Computed values

## VAu in No. 123
MACE-MPA-0 (machine-learned potential) results
ΔEf: 0.07 eV/atom

## K6AgAuO2 in No. 187
HSE results
ΔEf: -0.59 eV/atom

## BaMg2AgZn in No. 107
optPBE-vdW results
ΔEf: -0.25 eV/atom

## Hg7S2Se3Te2 in R3m
PET-MAD-S 1.6+D3(BJ) (machine-learned potential) results
ΔEf: -0.21 eV/atom

## Ti2MoGe2Si4 in C222
revTPSS results
ΔEf: -0.63 eV/atom

## Sc2MgO4 in R3m
SevenNet-l3i5 (machine-learned potential) results
ΔEf: -3.20 eV/atom

## Ag10InSn in No. 12
PET-OMAD-S (machine-learned potential) results
ΔEf: -0.03 eV/atom

## ordered Sn0.0625Ge0.75Si0.1875 in No. 156
r²SCAN results
ΔEf: 0.04 eV/atom

## Li3PSSe3 in No. 8
r²SCAN results
ΔEf: -0.94 eV/atom

## ScCuNiSn in No. 216
PET-OMat-S (machine-learned potential) results
ΔEf: -0.46 eV/atom

## Mg4MnSe2Te3 in No. 44
r²SCAN results
remark: not the ground state
ΔEf: -1.11 eV/atom

## NaAgS in No. 187
GGA-PBEsol results
ΔEf: -0.55 eV/atom

## NbRu5Al4 in No. 123
PET-MAD-S 1.6 (machine-learned potential) results
ΔEf: -0.68 eV/atom

## Nb2CuC in No. 166
r²SCAN results
ΔEf: -0.29 eV/atom

## Co2WSi6 in No. 21
r²SCAN results
ΔEf: 0.04 eV/atom

## Y3C2 in No. 164
r²SCAN+SOC results
ΔEf: -0.49 eV/atom

## BaScAu2 in P4/mmm
r²SCAN results
ΔEf: -0.74 eV/atom

## TiMo5Si4 in No. 123
MACE-MPA-0 (machine-learned potential) results
ΔEf: -0.17 eV/atom

## YSeF in P63mc
GGA-PBEsol results
ΔEf: -2.80 eV/atom

## Hg4SnSe5 in No. 139
mBEEF results
ΔEf: -0.05 eV/atom

## CdAlPS in No. 160
GGA-PBEsol results
ΔEf: -0.61 eV/atom

## LaPdGeC in No. 129
optPBE-vdW results
ΔEf: -0.44 eV/atom

## B5N4Sb in No. 82
r²SCAN results
ΔEf: -0.10 eV/atom

## MnNi5Sn2N2 in I4/mmm
SevenNet-l3i5 (machine-learned potential) results
ΔEf: -0.09 eV/atom

## HfW2VC4 in No. 123
HSE results
remark: doubtful: it includes the strain energy of another functional's geometry
ΔEf: -0.23 eV/atom

## ordered ZnSiPSb0.5As0.5 in No. 5
r²SCAN-L results
ΔEf: -0.20 eV/atom

## Fe5Pb in P-3m1
HSE results
ΔEf: 0.14 eV/atom

## CoRh4Ti5 in No. 123
r²SCAN results
ΔEf: -0.68 eV/atom

## BaPb2SnTe4 in No. 123
MACE-MPA-0 (machine-learned potential) results
ΔEf: -0.70 eV/atom

## K2RuO2Cl4 in No. 139
vdW-DF-cx results
ΔEf: -1.37 eV/atom

## Cu2VTeS3 in No. 8
r²SCAN results
remark: doubtful: it includes the strain energy of another functional's geometry
ΔEf: -0.54 eV/atom

## Ba2NiSbO6 in No. 225
r²SCAN results
ΔEf: -2.07 eV/atom